{"compound": "Al3Ga5S4Se2Te2", "system": "2D slab", "method": "PBE0+D3(BJ)-ATM", "remark": "doubtful", "ionization energy [eV]": 6.42}
{"compound": "(11-20) rhombohedral ordered Mg0.5Zn0.5O surface", "space_group": "R-3m, No. 166", "system": "6.0 Å slab", "method": "PBEsol", "ionization energy [eV]": 4.90}
{"compound": "PbMnCl2I2", "space_group": "P2/m", "system": "sheet, 1 layer", "method": "PBE+D3(BJ)", "ionization energy [eV]": 5.99}
{"compound": "(1 1 1) cubic CaCl2 surface", "space_group": "Fm-3m, No. 225", "system": "7.6 Å slab", "method": "HSE06@PBE", "ionization energy [eV]": 8.31}
{"compound": "(0001) rhombohedral InO3Sc surface", "space_group": "R-3, No. 148", "system": "14.5 Å slab", "method": "LDA", "ionization energy [eV]": 6.53}
{"compound": "Hf3SeS5", "space_group": "P31m", "system": "sheet, 1 layer", "method": "PBE+D3(BJ)", "ionization energy [eV]": 6.16}
{"compound": "(0 1 0) monoclinic Al6As3P2Sb surface", "space_group": "Cm, No. 8", "system": "18.1 Å slab", "method": "MS2", "ionization energy [eV]": 5.36}
{"compound": "(0 1 0) orthorhombic AlGa2Sb3 surface", "space_group": "Imm2, No. 44", "system": "19.5 Å slab", "method": "PBEsol", "ionization energy [eV]": 4.60}